Calculated properties

When monoclinic BiVO4 (BVO) (space group C2) is calculated with DFT-r2SCAN, the average Bader volume of Bi is 20.4 Å^3, the average Bader volume of V is 7.3 Å^3 and the average Bader volume of O is 16.2 Å^3.

We ran DFT-r2SCAN on monoclinic Na2CrTi2S6 (space group C2/m) and found that its electron DOS mass mde is 1.6 m_0, its effective density of states at the conduction band edge at 300 K is 5e+19 per cm³, its ΔE to next CB (same spin) is 0.13 eV, its E_CBM(opposite spin) − E_CBM is 0.13 eV, its mh* is 1.6 m_0 and its valence band DOS mass is 3.3 m_0.

We ran DFT-r2SCAN on monoclinic La2RuCuZn (space group P2_1/m) and found that its electron occupation of the 5d subshell per lanthanum atom is 2.3, its La 5d-band center vs. EF (occupied states) is -2.00 eV, its electron occupation of the 4f subshell per lanthanum atom is 0.2, its La 4f-band center vs. EF (occupied states) is -1.62 eV, its electron occupation of the 4d subshell per ruthenium atom is 7.4 and its Ru 4d-band center vs. EF (occupied states) is -2.01 eV.

When trigonal Y3ScAl8 (space group P3m1) is calculated with DFT-r2SCAN, the E_form is -0.55 eV/atom.